Computed values

When the reaction [C6H5FN]* + HfCl4 → Cl* + [C6H5FN]HfCl3 at a full inhibitor layer of FC6H4NH2 (bound by FC6H4NH2 + OH* → C6H5NF* + H2O; 3.3 per nm²) on a-HfO$_2$ with a surface OH coverage of 6.7 per nm² (1.19 nm² supercell) is calculated with HSE06-D3(BJ)//r2SCAN+rVV10 (remark: not checked against measurements; in the adsorbed product the ligand only bridges to the surface; one patch of a glass that a learned potential made), the reaction energy before product desorption, relative to the separated reactants is -0.63 eV.
When the reaction Ru(tmm)(CO)3 → Ru(tmm)(CO)2* + CO* (Ru(tmm)(CO)3 = tricarbonyl(trimethylenemethane)ruthenium) at a full inhibitor layer of 1,3-dimethylimidazol-2-ylidene (bound by IMe → C5H7N2* + ½ H2; 3.4 per nm²), less one molecule per cell, on bare TiN(100) (1.78 nm² cell, gas at 10 Pa) is calculated with transition-state theory on rev-vdW-DF2//r2SCAN+rVV10 (remark: not checked against measurements; a higher saddle may lie on the way; an unconfirmed saddle; its electronic state is in doubt; with estimated vibrations), the activation energy for reaction out of the adsorbed state from the Arrhenius equation at 250 °C is 1.39 eV, the decadic logarithm of the rate coefficient in s⁻¹ for reaction out of the adsorbed state at 250 °C is -2.1, the log10 k$_r$ (reverse reaction, k$_r$ in s⁻¹) at 250 °C is 2.0 and the lg(r$_f$ / s⁻¹) per site, reverse reaction excluded, T = 250 °C is -11.3.
We ran r2SCAN+rVV10 on the reaction Hf(NEtMe)4 → Hf(NEtMe)3* + NEtMe* (opening one of the surface's Si-O bonds; Hf(NEtMe)4 = tetrakis(ethylmethylamido)hafnium) on a-SiO$_2$ substrate with 4.1 Si-CH$_3$ sites per square nanometre (1.45 nm² supercell) (remark: one patch of a glass that a learned potential made; the saddle covers only part of the step; the slab may have a lower form) and found that its Bader charge of the reacting Si atom at the transition state is 3.18 e, its Bader charge of the reacting O atom at the transition state is -1.59 e, its Bader charge of the reacting Hf atom at the transition state is 2.47 e and its Bader charge of the reacting N atom at the transition state is -1.42 e.
We ran transition-state theory on optB88-vdW//r2SCAN+rVV10 on the reaction C3H8ClSi* → CH2* + C2H6ClSi* at a full inhibitor layer of chlorotrimethylsilane (bound by SiMe3Cl → SiC3H8Cl* + ½ H2; 2.5 per nm²) on Ru (0001), bare (1.57 nm² supercell) (remark: r2SCAN+rVV10 missed its lab check on layers' densities and losses; faster ways of decomposing weren't searched; some of the layer's molecules broke further as it was packed; the product can fall back, so it assumes a further step that takes 1 s; the products may lie far above their lowest places; with estimated vibrations) and found that its log₁₀ of the net reaction rate per surface site (s⁻¹) at 150 °C, side reactions ignored is 2.0, its log₁₀ of the net reaction rate per surface site (s⁻¹) at 250 °C, side reactions ignored is 1.4, its log₁₀ of the net reaction rate per surface site (s⁻¹) at 350 °C, side reactions ignored is 1.0 and its log₁₀ of the net reaction rate per surface site (s⁻¹) at 450 °C, side reactions ignored is 0.7.
We ran rev-vdW-DF2//r2SCAN+rVV10 on MoO2Br2 adsorbed on a full inhibitor layer of (dimethylamino)trimethylsilane (bound by SiMe3(NMe2) → SiC5H14N* + ½ H2; 2.0 per nm²) on W (110), bare (1.48 nm² supercell) (remark: not checked against measurements) and found that its molecular adsorption energy (negative if bound) is -3.97 eV.
We ran r2SCAN+rVV10 on H2 adsorbed on wurtzite CoO(0001) with 5.7 bridging OH per nm² (a model of cobalt's native oxide), carrying the product of Mo(CO)6 → Mo(CO)5* + CO (1.40 nm² supercell) and found that its shortest distance from the molecule's H to the surface's Co is 2.86 Å and its net QTAIM (Bader) charge of the adsorbed species is -0.01 e.
We ran r2SCAN+rVV10 on the reaction C12H28NSi* + H2O → SiMe2(nOct)(NMe2) + OH* at a full inhibitor layer of (dimethylamino)dimethyl(octyl)silane (bound by SiMe2(nOct)(NMe2) → SiC12H28N* + ½ H2; 1.3 per nm²) on Cu (111), bare (1.48 nm² supercell) (remark: crowded by its periodic images) and found that its ZPE correction to the transition-state energy, relative to the separated reactants is -0.05 eV.